{"compound": "Hf₃Ti₃C₅O", "space_group": "Cm", "system": "(131) surface", "method": "DFT-r2SCAN", "remark": "on the second side of (131), nearest to C and Hf", "r2SCAN energy of CH₄ fragments coadsorbed on neighboring sites [eV]": 0.37}
{"compound": "HfZrO4", "space_group": "P21/c", "method": "DFT-r2SCAN", "remark": "without LO-TO splitting", "top zone-centre optical mode [cm^-1]": 786}
{"compound": "ordered Ba₀.₅Ca₁.₅La₃Sc₂Mg₃Ge₅H₃", "space_group": "P4mm", "method": "DFT-r2SCAN", "shear modulus of elasticity [GPa]": 43, "tensile modulus [GPa]": 103}
{"compound": "In₃W₄Se₁₁", "space_group": "P3", "method": "vdW-DF3-opt2", "theoretical density [g cm⁻³]": 7.73, "formation energy ΔE_cp relative to the most competing phases [meV/atom]": 44}
{"compound": "Rb₂Sr₂Nb₃O₁₀", "space_group": "I4/mmm", "method": "r²SCAN+rVV10", "volume [Å³/atom]": 14}
{"compound": "Pt₆Sb", "space_group": "P6₃/m", "system": "(10-10) surface", "method": "DFT-r2SCAN", "E_surf [J m⁻²]": 1.2}
{"compound": "Ru₂Nb₃O₁₀", "space_group": "Pna2₁", "system": "(120) surface", "method": "DFT-r2SCAN", "E_surf [J m⁻²]": 1.5}
{"compound": "Cu₂SnBr₅", "space_group": "I4/m", "method": "DFT-r2SCAN", "net magnetic moment μ [μB per atom]": 0.0}
{"compound": "tetrataenite (FeNi)", "method": "DFT-r2SCAN", "theoretical density [g cm⁻³]": 8.55, "formation energy ΔE_cp relative to the most competing phases [meV/atom]": -7, "cohesion energy [eV atom⁻¹]": 4.75, "DOS at the Fermi level [per eV per atom]": 0.61, "expt.": "FeNi (tetrataenite, P4/mmm): density = 8.28 g/cm³"}
{"compound": "BaRh₅Sb₃", "space_group": "Cmcm", "method": "r²SCAN+rVV10", "formation enthalpy [eV atom⁻¹]": -0.6}
{"compound": "BiAlO₃", "space_group": "Pcca", "method": "DFT-r2SCAN", "remark": "no self-trapped carrier was found", "self-trapping energy E_ST for electrons [eV]": 0.00}
{"compound": "Cd(OH)F", "space_group": "Pnma", "system": "(100) surface", "method": "HSE06, as a correction to r²SCAN+rVV10", "HSE06 ionisation potential (IP) [eV]": 7.69, "hybrid-functional (HSE06) electron affinity at the most stable facet [eV]": 3.94}
{"compound": "W₄BeB₄", "space_group": "Cmcm", "system": "(111) surface", "method": "DFT-PBEsol", "E_surf [J m⁻²]": 2.7}
{"compound": "Mg6Zn5In2Sb2O18F2", "space_group": "I-4", "system": "(110) surface", "method": "DFT-r2SCAN", "E_surf [J m⁻²]": 1.4}
{"compound": "ordered Ge₀.₅Si₀.₅", "space_group": "Pnma", "system": "(201) surface", "method": "r²SCAN+rVV10", "E_surf [J m⁻²]": 1.6}
{"compound": "Ni₃InGeS₂", "space_group": "R-3m", "system": "(0001) surface, sites: 2", "method": "RPA, on RPBE's structures", "E_ads^RPA(CO) [eV]": -0.17}
{"compound": "BaNiO₃", "space_group": "P6₃/mmc", "method": "DFT-r2SCAN", "bulk elastic modulus [GPa]": 129}
{"compound": "Mn₅GeB₂", "space_group": "I4/mcm", "method": "DFT-r2SCAN", "shear modulus of elasticity [GPa]": 111, "tensile modulus [GPa]": 257}
{"compound": "ZnSc₁₁N₁₂", "space_group": "Cmmm", "system": "slab: large", "method": "RPBE", "adsorption energy of atomic hydrogen at the GGA-RPBE level [eV]": -1.43}
{"compound": "Pd₄Cd₃Al", "space_group": "P4/mmm", "method": "DFT-r2SCAN", "volume [Å³/atom]": 16}
{"compound": "Al₃RhO₆", "space_group": "R3", "method": "DFT-r2SCAN", "computed E_g (direct) [eV]": 2.82}
{"compound": "Ti₅Fe₂Ru₈Sn₂Si₃", "space_group": "C2/m", "method": "mBJ", "computed E_g^dir − E_g (mBJ) [eV]": 0.11}
{"compound": "Ta₆RhGa", "space_group": "Pm-3", "method": "DFT-r2SCAN", "formation enthalpy [eV atom⁻¹]": -0.3}
{"compound": "Y₂Hf₂NbN₆", "space_group": "C2/m", "method": "DFT-r2SCAN", "net magnetic moment μ [μB per atom]": 0.0}
{"compound": "beta-Ga₂O₃", "space_group": "C2/m", "system": "element: O", "method": "DFT-r2SCAN", "avg. screening shift (O 1s) [eV]": 1.89}
{"compound": "KZr3O2N2", "space_group": "R-3m", "method": "DFT-r2SCAN", "theoretical density [g cm⁻³]": 5.89, "formation energy ΔE_cp relative to the most competing phases [meV/atom]": 60, "cohesion energy [eV atom⁻¹]": 6.47, "DOS at the Fermi level [per eV per atom]": 0.31}
{"compound": "Au₂AlO₂", "space_group": "R-3m", "method": "DFT-r2SCAN", "net magnetic moment μ [μB per atom]": 0.0}
{"compound": "gamma-MoC", "space_group": "P-6m2", "method": "DFT-r2SCAN", "theoretical density [g cm⁻³]": 8.67, "cohesion energy [eV atom⁻¹]": 6.78, "DOS at the Fermi level [per eV per atom]": 0.192, "expt.": "density = 8.65 g/cm³ (γ, hexagonal)"}
{"compound": "ScHf₇N₁₀", "space_group": "Pm", "method": "DFT-r2SCAN", "theoretical density [g cm⁻³]": 10.38, "cohesion energy [eV atom⁻¹]": 7.29, "DOS at the Fermi level [per eV per atom]": 0.072}
{"compound": "CsKZnPH", "space_group": "Cmc2₁", "method": "r²SCAN+rVV10", "formation enthalpy [eV atom⁻¹]": -0.4}
{"compound": "Ba3SiTeSe4", "space_group": "I4/mcm", "system": "neutral Te vacancy, Te-rich", "method": "DFT-r2SCAN", "E_form [eV]": 3.8}
{"compound": "Cu3Sc2AlO6", "space_group": "R-3c", "method": "DFT-r2SCAN", "computed band-gap energy [eV]": 2.5}